[MoOF2(OH)(H2O)2] dissolved in water, octahedral structure, 2S + 1 = 2 / B3LYP-D4/C-PCM with 12 explicit outer waters / av. Mo–F bond distance 1.970 Å / Mo–oxo bond length (avg.) 1.686 Å / mean bond length ⟨Mo–OH⟩ 1.941 Å / average Mo–OH₂ bond length 2.212 Å / number of H-bonds donated to outer-shell waters 5 / number of HOH···solute hydrogen bonds from the outer waters 4